Q: What does mBJ give for cubic Cs2LiIrC6N6 in Fm-3m (+2.4% (001) biaxial strain) (remark: doubtful)?
A: The electron band mass is 2.03 mₑ.

Q: What does GGA-PBE give for orthorhombic Ba2SrSn3O9 (barium strontium tin oxide) in Cmmm?
A: The electron band mass is 0.15 mₑ.

Task: estimate the rVV10 result for monoclinic Al3B4N7 in Cm (P = 4 GPa).
Answer: electron band mass 0.58 mₑ

Task: estimate the RPBE result for monoclinic ordered Si0.5Ge0.5O2 in P21 (+1.5% (001) biaxial strain).
Answer: electron band mass 0.57 mₑ